formula & case & theory & remark & result \\
\hline
the aqueous cleavage of the Ge-Ge bond of GeH2(GeH3)-GeH3 (a cluster model of germanium) by F⁻ & no further explicit waters, etchant at 1 mol/L, direct path with no adduct & ωB97M-V/SMD//B3LYP-D4 & this method missed its lab check; no saddle was found, so a constrained structure stands in for it; with so few waters the separated reactants lie too high, so the etchant seems too reactive & Gibbs energy of the transition state relative to the separated reactants (Ge-F forms and Ge-Ge breaks, 25 °C) 59.2 kJ/mol \\
NH3-assisted hydrolysis of the Ta–O bond in the Ta2O5 cluster model TaO(OH)2-OTaO(OH)2 in aqueous solution & 3 further explicit waters, etchant at 1 mol/L, hydrolysis & ωB97M-V/SMD//B3LYP-D4 & this method missed its lab check; no saddle was found, so a constrained structure stands in for it; includes the metal's uptake of water; the metal may hold too few waters; forms with a further bridge, which can be much lower, were left out & relative Gibbs free energy of the Ta–O cleavage TS at 25 °C (separated reactants = 0) -54.8 kJ mol⁻¹ \\